According to HISS, KMoPO<sub>5</sub>Cl in P4/nmm has a total magnetic moment per atom of 0.11 μ_B/atom.
According to SevenNet-0 (machine-learned potential), the (11-20) surface of La2IrAg in R-3m (12.6 Å film) has a surface energy γ of 0.71 J m-2.
According to MACE-MPA-0 (machine-learned potential), Fe on the Al site in Ag<sub>9</sub>Al<sub>2</sub>Sn in P4/mmm (1 of 4 replaced) has a substitution energy of 1.61 eV.
According to DFT (LDA), a neutral Se antisite on the Te site (site 7 of 7) in Zr<sub>3</sub>TiSeTe<sub>7</sub> in P3m1 (36-site supercell, all Δμ = 0 relative to the elemental phases) (remark: doubtful: it includes the strain energy of another functional's geometry) has an E<sub>form</sub> of -0.27 eV.
At the DFT (LDA) level, K on the Sr site in Sr<sub>2</sub>Pt<sub>3</sub>Sn in R-3m (1 of 8 replaced) shows a mean density of states in a window of roughly ±0.4 eV centred on E<sub>F</sub> of 0.434 states/eV per atom.
At the HSE12s level, Sc2Zr2Fe2Si3Ge in Cm shows a calculated bandgap energy of 0.00 eV.
At the HISS level, ordered MgSe<sub>0.5</sub>Te<sub>0.5</sub>(11-20) in R-3m (t<sub>film</sub> = 10.0 Å) shows a calculated direct gap E<sub>g</sub>,dir of 1.492 eV.
At the DFT-r2SCAN level, Mg<sub>2</sub>Sn<sub>5</sub>(101) in P4/mbm (t<sub>film</sub> = 7.7 Å) shows a work function of 3.94 eV.
According to r²SCAN+SOC, Sn on the Al site in MgCu2-type LaAl<sub>2</sub> (1 of 32 replaced) has a mean density of states in a window of roughly ±0.4 eV centred on E<sub>F</sub> of 0.507 states/eV per atom.
According to DFT-r2SCAN, Sr<sub>2</sub>Ag<sub>3</sub>In<sub>6</sub>(10-10) in P-62m (t<sub>film</sub> = 14.6 Å) has a surface energy γ of 0.71 J m-2.
At the DFT-HSE06 level, Bi<sub>2</sub>CuO<sub>4</sub> in I4/mmm shows a mean density of states in a window of roughly ±0.4 eV centred on E<sub>F</sub> of 0.095 states/eV per atom.
At the HSE12 level, SrYAuSe<sub>3</sub>(010) in P2<sub>1</sub>/m (t<sub>film</sub> = 4.1 Å) shows an ionization energy of 5.76 eV.
At the DFT-HSE06 level, Cd<sub>2</sub>HgSe<sub>2</sub>Te(100) in Imm2 (t<sub>film</sub> = 11.0 Å) shows a calculated direct gap E<sub>g</sub>,dir of 1.469 eV.
According to vdW-DF-C09, a neutral Ni antisite on the Pt site in PtNiCu<sub>6</sub> in C2/m (32-atom supercell) has a mean density of states in a window of roughly ±0.4 eV centred on E<sub>F</sub> of 0.581 states/eV per atom.
In the lab, undoped WO3 (monoclinic, P21/c) shows a band gap of 2.8 eV. At the DFT-HSE06 level, Ni on the W site (site 2 of 2) in monoclinic WO<sub>3</sub> in P2<sub>1</sub>/c (1 of 8 replaced) (remark: doubtful: the cell isn't fully relaxed) shows a calculated widest gap in the density of states around E<sub>F</sub> of 1.630 eV, a calculated energy gap between occupied and unoccupied states of 1.630 eV, a total magnetic moment per cell of 2 μ_B and a maximum spin magnetic moment on a single atom of 0.954 μ_B.
According to DFT-PBEsol, F substituting for O (next to 2 W) in WTiO4 in Pmc21 (1 in 16) (remark: doubtful: the average over energy may be far from the value at the Fermi level itself, and can even change the other way) has a mean density of states in a window of roughly ±0.4 eV centred on E<sub>F</sub> of 0.366 states/eV per atom.
According to DFT-r2SCAN, Cd2Zn3S4Se in I-4m2 has a calculated direct gap E<sub>g</sub>,dir of 1.902 eV.
At the rVV10 level, N on the C site (next to 5 Ti and 1 V) in Ti<sub>2</sub>VC<sub>3</sub> in I4/mmm (with 6.67% nitrogen) shows a mean density of states in a window of roughly ±0.4 eV centred on E<sub>F</sub> of 0.392 states/eV per atom.
At the DFT-PBEsol level, Ti<sub>2</sub>Ga<sub>5</sub>(100) in P4/mbm (t<sub>film</sub> = 9.0 Å) shows a work function of 3.90 eV.
At the DFT-PBEsol level, AuAg<sub>5</sub>Zn<sub>6</sub>(100) in C2/m (t<sub>film</sub> = 6.8 Å) shows a calculated bandgap energy of 0.00 eV.
At the DFT-r2SCAN level, TiWB<sub>2</sub>(110) in Amm2 (t<sub>film</sub> = 4.4 Å) shows a work function of 4.48 eV.
At the HISS level, Na<sub>3</sub>LaCl<sub>6</sub>(11-20) in R-3 (t<sub>film</sub> = 14.0 Å) shows a calculated bandgap energy of 6.42 eV.
According to DFT-r2SCAN, Bi substituting for Nb in wolframite-type ScNbO4 in P2/c (1 in 4) has a substitution energy of 7.44 eV.
At the DFT-r2SCAN level, Sr<sub>2</sub>MgNiIn<sub>6</sub> in P-3m1 shows a volume per atom of 26.4 Å^3/atom.
According to DFT-PBEsol, YFe6Si6 in P6/mmm has a total magnetic moment per atom of 0.50 μ_B/atom.
According to DFT (LDA), the (11-20) surface of Mg2Cd2S3Te in P3m1 (10.5 Å film) has an electron affinity χ of 3.94 eV.
At the DFT-r2SCAN level, Ti<sub>4</sub>TaRu<sub>3</sub>Cu<sub>2</sub>(11-20) in R3m (t<sub>film</sub> = 4.3 Å) shows a calculated bandgap energy of 0.00 eV.
According to HSEsol, VTlF<sub>2</sub>(11-20) in R-3m (t<sub>film</sub> = 4.9 Å) has a total magnetic moment per atom of 0.70 μ_B/atom.
At the rev-vdW-DF2 level, a neutral Cu antisite on the Zn site in Hf<sub>3</sub>Cu<sub>2</sub>Zn<sub>3</sub> in P-62m (24-atom supercell) shows a mean density of states in a window of roughly ±0.4 eV centred on E<sub>F</sub> of 0.778 states/eV per atom.
At the r²SCAN+D3(BJ) level, a neutral vacancy on the Te sublattice (site 2 of 5) in Hf<sub>2</sub>Pt<sub>3</sub>Se<sub>5</sub>Te<sub>5</sub> in P1 (30-site supercell, all Δμ = 0 relative to the elemental phases) shows an E<sub>form</sub> of 1.98 eV.
According to DFT-HSE06, V<sub>5</sub>Ni in Cmmm has a mean density of states in a window of roughly ±0.2 eV centred on E<sub>F</sub> of 0.788 states/eV per atom.
According to HISS+SOC, a sheet of Hf2S3Te in Pm (2 layers) has a calculated bandgap energy of 0.63 eV.